First-principles data

Cs incorporated on the Ba sublattice (CsBa) (8-fold site) in barium iridium oxide (Ba4IrO6) (R-3c) (1 out of 16) was studied in revPBE0, where its computed largest spacing between adjacent energy levels near the Fermi level equals 1.219 eV, its computed ε(lowest unoccupied) − ε(highest occupied) equals 0.604 eV, its total spin moment ms of the cell equals 5 μB and its maximum local spin moment equals 0.804 μB.

Cl incorporated on the Te sublattice (ClTe) (next to 1 Cd, 2 Hg and 1 Mg) in ordered Mg0.25Cd0.5Hg0.25Te (Pm) (1 out of 16) was studied in GAM (remark: doubtful), where its substitution energy E_sub equals -0.9 eV.

Within DFT-r2SCAN, the (11-20) face of ordered Ga0.8Al0.2P0.2Sb0.8 (R3m) (thickness t = 8.5 Å) is found to have an E_vac − E_CBM of 4.0 eV.

Within r2SCAN+SOC, strontium hafnium sulfide (Sr2HfS4) (Pbam) is found to have a computed band gap of 1.9 eV.

Sc2W2C3 (C2/m) was studied in vdW-DF3-opt1, where its mean density of states in a window of roughly ±0.2 eV centred on EF equals 0.333 states/eV per atom.

Within DFT-HSE06, the (001) surface of AgAs2 (P21/c) (15.4 Å film) is found to have an ionization energy of 5.1 eV.

A slab model of the (110) surface of CuGeP2 (approximately 8 Å thick, indexed in the unit cell of the ordered structure) was studied in SOGGA, where its work function φ equals 5.0 eV.

Within rVV10, Cl incorporated on the Se sublattice (ClSe) (site 2 of 8) in ordered PtSe1.6Te0.4 (P3m1) (1 out of 32) is found to have a mean density of states in a window of roughly ±0.4 eV centred on EF of 0.377 states/eV per atom.

Within HSE06+D3, BiSbSeTe2 (P2/m) is found to have a computed band gap of 0.5 eV.

Zn incorporated on the Al sublattice (ZnAl) (12-fold site) in Y-Co-Al compound YCoAl5 (P4/mmm) (1 out of 20) was studied in DFT-HSE06 (remark: doubtful: the k-mesh, or the interpolation on it, may be too coarse), where its mean density of states in a window of roughly ±0.4 eV centred on EF equals 0.224 states/eV per atom.

Within DFT-r2SCAN, the (10-10) face of Ba-Pt-Au compound Ba6Pt2Au (P-31m) (thickness t = 13.7 Å) is found to have a surface energy of 0.5 J m⁻².

Within HSE06+D3, bismuth disulfide (C2/m) is found to have an atomic volume of 24 Å^3/atom.